Computed values

O2 on am-SiO2 with a surface OH concentration of 4.1×10¹⁴ cm⁻², adsorbed as the whole molecule, 0.69 per square nanometre by r2SCAN+rVV10 (remark: this method missed its lab check; one small patch, and a learned potential made the glass; the surface is metastable, as it has a lower form) -> binding energy to the surface (negative if bound) -0.22 eV
N2(ads) on nitrogen-terminated ε-TaN(10-11) by optB88-vdW//rev-vdW-DF2 (remark: the same calculation in rev-vdW-DF2 missed its lab check) -> ΔE_ads (negative for stable adsorption) -1.78 eV, formation energy (reference species: NH3(g), H2(g)) -0.24 eV
B2H6 precursor or reactant on an unpassivated α-Al2O3(0001) surface, adsorbed as the whole molecule, 0.73 per square nanometre by ωB97M-V//r2SCAN+rVV10 (remark: not checked against measurements) -> binding energy to the surface (negative if bound) -0.63 eV
MoO2Cl2 on hydroxylated bixbyite Y2O3(111) with 3.1 bridging OH per nm², adsorbed as the whole molecule, 0.52 per square nanometre by RPBE-D3//r2SCAN+rVV10 (remark: not checked against measurements; at best metastable, as a reacted form is lower in r2SCAN+rVV10) -> binding energy to the surface (negative if bound) -2.34 eV
SiH2I2 adsorbed on Si(100)-(2×1), with one Cl on each dimer atom, coverage 0.85 per nm², intact by HSE06-D3//r2SCAN+rVV10 (remark: not checked against measurements; at best metastable, as a reacted form is lower in r2SCAN+rVV10) -> binding energy to the surface (negative if bound) -0.47 eV
TiCl4 adsorbed on hydroxylated monoclinic HfO2(-111), with 2.3 terminal OH and 2.3 bridging OH per nm², coverage 0.76 per nm², intact by rev-vdW-DF2//r2SCAN+rVV10 (remark: not checked against measurements; a bond of the surface opens) -> binding energy to the surface (negative if bound) -1.99 eV
CH3I adsorbed on Si-terminated tetragonal WSi2(112) by rev-vdW-DF2 (remark: this method missed its lab check) -> ΔE_ads (negative for stable adsorption) -0.53 eV, formation energy (gas-phase references: CH4, HI, H2) 0.13 eV
SiH3N(CH3)2 adsorbed on the (111) facet of NiSi2 with Si as the terminating layer by r2SCAN+rVV10//rev-vdW-DF2 (remark: the same calculation in rev-vdW-DF2 missed its lab check) -> ΔE_ads (negative for stable adsorption) -1.06 eV, formation energy relative to CH4(g), NH3(g), SiH4(g) and H2(g) 0.80 eV
H2O adsorbed at the bare (110) facet of GaP, adsorbed as the whole molecule, 0.80 per square nanometre by rev-vdW-DF2//r2SCAN+rVV10 (remark: the same calculation in r2SCAN+rVV10 missed its lab check) -> binding energy to the surface (negative if bound) -0.93 eV
CO2 on O/Mo(110) at an O precoverage of 10.7 atoms/nm², slab area 1.12 × 10⁻¹⁴ cm² per cell by rev-vdW-DF2 (remark: this method missed its lab check on clean surfaces; the layer has a lower arrangement that the search missed) -> ΔE_ads (negative for stable adsorption) -0.36 eV, adsorption energy relative to that on the clean surface (positive = destabilized) 1.19 eV
Ti(C6H6)2 adsorbed on Si-terminated TiSi(210) (axes b < c < a) by RPBE//rev-vdW-DF2 (remark: the same calculation in rev-vdW-DF2 missed its lab check) -> ΔE_ads (negative for stable adsorption) 0.09 eV, energy of formation from Ti(s), CH4(g) and H2(g) 14.54 eV
Ti(OMe)4 adsorbed on hydroxylated anatase TiO2(001), with 4.7 terminal OH per nm², adsorbed as the whole molecule, 0.78 per square nanometre by r2SCAN+rVV10 (remark: not checked against measurements; the real surface's reconstruction is left out; counts from the monomer, though the vapour can be largely dimers) -> binding energy to the surface (negative if bound) -2.34 eV
AlEt3 adsorbed on bare Ru(0001), adsorbed as the whole molecule, 0.99 per square nanometre by vdW-DF2 (remark: the same calculation in r2SCAN+rVV10 missed its lab check; partly dissociated, with a bond stretched by over 18%; counts from the monomer, though the vapour can be largely dimers) -> binding energy to the surface (negative if bound) -1.12 eV
SiH3N(CH3)2 adsorbed on Ni/Si-terminated NiSi(111) precovered with 2.6 Si per nm², 1.16 nm² cell by optB88-vdW//rev-vdW-DF2 (remark: the same calculation in rev-vdW-DF2 missed its lab check on clean surfaces) -> ΔE_ads (negative for stable adsorption) -0.94 eV
cyclo[CH2CH2CH2CH2CH2] surface species on rhodium (111) by r2SCAN+rVV10//rev-vdW-DF2 (remark: the same calculation in rev-vdW-DF2 missed its lab check; the slab's lower magnetic state isn't used) -> ΔE_ads (negative for stable adsorption) -0.81 eV, formation energy (reference species: CH4(g), H2(g)) 3.11 eV
H2 adsorbed on Ge(100)-(2×1), with one H on each dimer atom, coverage 0.78 per nm², intact by r2SCAN+rVV10 (remark: not checked against measurements) -> binding energy to the surface (negative if bound) -0.05 eV